Calculated properties

DFT (LDA) run on TaTiSi2 (space group #65) finished: density of states within about 0.2 eV of the Fermi level = 0.537 states/eV per atom
DFT-PBE run on TiCoSi (space group #189), uniaxial [1-100] strain of -3%, laterally clamped finished: density of states within about 0.2 eV of the Fermi level = 0.696 states/eV per atom, energy relative to the unstrained cell = 12.40 meV/atom, uniaxial stress, positive in tension = -10.24 GPa
revPBE run on LiCd (space group #123), cell parameters taken from LiZn finished: density of states within about 0.2 eV of the Fermi level = 0.256 states/eV per atom, mean Fermi velocity = 12.17 10⁵ m/s
DFT-PBEsol run on Zn3Au3GaSb (space group #160) finished: density of states within about 0.2 eV of the Fermi level = 0.302 states/eV per atom
DFT-r2SCAN run on Si5Ge2Sn3 (space group R3m), at 3 GPa (remark: doubtful) finished: density of states within about 0.2 eV of the Fermi level = 0.115 states/eV per atom
DFT-PBEsol run on Ba3Mg2Bi3 (space group #115), external pressure of 6 GPa (remark: doubtful: the average over energy may be far from the value at the Fermi level itself, and can even change the other way) finished: density of states within about 0.2 eV of the Fermi level = 0.383 states/eV per atom
DFT-PBE run on TaSi2 (space group #139) finished: density of states within about 0.2 eV of the Fermi level = 0.279 states/eV per atom
DFT (LDA) run on Ga3AlPSb3 (space group #156), cell parameters taken from Ga3AlAsSb3 finished: density of states within about 0.2 eV of the Fermi level = 0.065 states/eV per atom
DFT-PBEsol run on half-Heusler IrMnSb (space group F-43m), +1.5% biaxial strain in the (111) plane finished: density of states within about 0.2 eV of the Fermi level = 0.465 states/eV per atom, mean Fermi velocity = 4.120 10⁵ m/s, spin polarisation near the Fermi level = 56.00 %, largest spin moment on one atom = 3.240 μB, energy relative to the unstrained cell = 5.619 meV/atom, mean in-plane stress, positive in tension = 3.193 GPa
SCAN run on hexagonal close-packed Os finished: density of states within about 0.2 eV of the Fermi level = 0.521 states/eV per atom, mean Fermi velocity = 8.697 10⁵ m/s
DFT (LDA) run on WMo (space group Cmme), +1% biaxial strain in the (010) plane finished: density of states within about 0.2 eV of the Fermi level = 0.545 states/eV per atom, mean Fermi velocity = 7.252 10⁵ m/s
DFT-PBE run on Ta2NbN3 (space group P-62m) finished: density of states within about 0.2 eV of the Fermi level = 0.129 states/eV per atom, Drude plasma energy (mean over directions) = 3.130 eV, Drude plasma energy (in the basal plane) = 3.129 eV, Drude plasma energy (along c) = 3.130 eV, resistivity times mean free path, ρλ (mean over directions) = 33.54 10⁻¹⁶ Ω m², resistivity times mean free path, ρλ (in the basal plane) = 33.28 10⁻¹⁶ Ω m²